Task: estimate the r²SCAN result for a Ga atom (bonded to 4 O at 1.82 to 1.89 Å) (the higher in coupling of 2 such) in low-density a-InGaZnO₄ (ρ = 4.75 g/cm³) (undefected host, quenched structure no. 5) (remark: such values missed their lab check; a learned potential made the glass).
Answer: quadrupole interaction constant C_Q of the ⁷¹Ga nucleus 22.8 MHz and asymmetry η_Q of the quadrupole coupling tensor 0.66